First-principles data

CoLaGe3 [I4mm, no. 107], after r2SCAN structural relaxation by DFT-PBEsol → ballistic conductance per area (across the (001) plane) 0.372 ×10¹⁵ S/m², ballistic conductance per area (across the (100) plane) 0.346 ×10¹⁵ S/m², ballistic conductance per area (across the (110) plane) 0.343 ×10¹⁵ S/m², ballistic conductance per area (across the (101) plane) 0.364 ×10¹⁵ S/m², ballistic conductance per area (across the (111) plane) 0.353 ×10¹⁵ S/m²
the reaction Al(C2H5)3Cl* + Ti(CH3)Cl2* → Al(C2H5)2Cl* + Ti(C2H5)(CH3)Cl2* on Al-terminated Al3Ti(110) by harmonic transition-state theory on rev-vdW-DF2 (remark: this method missed its lab check on barriers; the saddle is only one stage's, and another may be higher; the barrier may be too low, as DFT didn't follow the whole path; DFT didn't follow the whole path) → log10 of the forward rate constant in s⁻¹ (200 °C, per site at unit coverages) 6.5, log10 of the forward rate constant in s⁻¹ (300 °C, per site at unit coverages) 7.4, log10 of the forward rate constant in s⁻¹ (400 °C, per site at unit coverages) 8.0, log10 of the backward rate constant in s⁻¹ (300 °C, per site at unit coverages) 3.3
Cl on O's site in amorphous In2O3, at an O site originally bonded to In at 2.10 Å, In at 2.18 Å, In at 2.21 Å, In at 2.22 Å, Fermi level at the conduction band minimum, against ½Cl2 and ½O2 by HISS (remark: a learned potential made the glass; not checked against measurements; one site in one model) → formation energy (charge +1) 1.62 eV
t-Hf0.5Zr0.5O2 (001) slab in vacuum (P42/nmc, 6 cation layers), Miller indices referred to a 3.6 × 3.6 × 5.2 Å cell, alternating Hf and Zr planes, under -1.5% biaxial strain, clean surfaces by r²SCAN+rVV10 (remark: not checked against measurements) → in-plane stress along the cell's 4.99 Å edge (of the equally strained bulk crystal, positive if tensile) -9.58 GPa, in-plane stress perpendicular to the cell's 4.99 Å edge (of the equally strained bulk crystal, positive if tensile) -9.56 GPa, in-plane shear stress magnitude along the cell's 4.99 Å edge (of the equally strained bulk crystal) 0.04 GPa, surface stress along the cell's 4.99 Å edge (positive if tensile) 2.97 N/m, surface stress perpendicular to the cell's 4.99 Å edge (positive if tensile) 3.04 N/m, magnitude of the shear surface stress along the cell's 4.99 Å edge 5.94 N/m
the gas-phase dissociative electron attachment e⁻ + InFI2 → InI2⁻ + F by B2GP-PLYP-D3(BJ)//ωB97X-D3(BJ) (remark: not checked against measurements) → thermochemical threshold energy at 0 K 1.10 eV
the gas-phase reaction IrCp(CO)(CNMe) → IrCp(CO) + CNMe, CNMe: methyl isocyanide by PBE0-D3(BJ) → Ir-C distance to the leaving ligand in the reactant 1.863 Å, total Wiberg-Mayer bond order to the leaving ligand 1.06, relaxed force constant of the bond that breaks 383 N/m, Bader charge on the leaving ligand in the reactant -0.09 e, electronic dissociation energy to unrelaxed fragments 339 kJ/mol
clean Mo(110) surface, TaCl5 adsorbed, simulation cell cross-section 1.12 nm² by rev-vdW-DF2//r²SCAN+rVV10 (remark: this method missed its lab check on desorption) → molecular adsorption energy (negative if bound) -4.31 eV
amorphous SiO2 surface bearing 4.1 OH groups per nm², reaction OH* + Hhfac → hfac* + H2O (Hhfac = hexafluoroacetylacetone (enol)), A = 1.45 nm², P = 10 Pa by transition-state theory on ωB97M-V//r²SCAN+rVV10 (remark: r2SCAN+rVV10 missed its lab check on sticking probabilities; one patch of a glass that a learned potential made; the slab has a lower form) → Arrhenius activation energy of the reaction from the adsorbed state (250 °C) 1.18 eV, log10 of the rate constant of the reaction from the adsorbed state in s⁻¹ (250 °C) -0.7, log10 of the reverse rate constant in s⁻¹ (250 °C) 2.6, log10 of the reaction probability per collision (250 °C) -11.3
gas-phase dissociative electron attachment e⁻ + n-C3F7I → CF3CF2CFI + F⁻, parent molecule: heptafluoro-1-iodopropane by PBE0-D3(BJ)//ωB97X-D3(BJ) (remark: not checked against measurements) → thermochemical threshold energy at 0 K 1.42 eV
Rb + Rh system (two neutral atoms in free space), state: lowest found, ratio: interaction energy / unscreened nuclear repulsion energy by scalar-relativistic r²SCAN (remark: not checked against measurements) → screening function (0.7 Å apart) 0.0238, screening function (0.8 Å apart) 0.0168, screening function (0.9 Å apart) 0.0115, screening function (1 Å apart) 0.00781, screening function (1.1 Å apart) 0.00530, screening function (1.2 Å apart) 0.00360
vapor-phase conversion of RhCl(CO)2 into Rh(SiH3)2Cl(CO)2 via Si2H6 oxidative addition by r²SCAN-D4//ωB97X-D3(BJ) (remark: the same calculation in ωB97M-V missed its lab check on transition metals' reaction enthalpies) → reaction enthalpy at 298 K -123.6 kJ/mol
3C-carborundum, platinum-for-carbon substitution, neutral charge state by PBEsol (partly with r²SCAN force constants) + T-matrix and Boltzmann transport (remark: the same calculation in r2SCAN missed its lab check; rough, as it's largely extrapolated to long waves; from a small supercell, whose images affect the defect strongly) → lattice thermal conductivity at 300 K (1e21 defects/cm³) 34.6 W/(m K)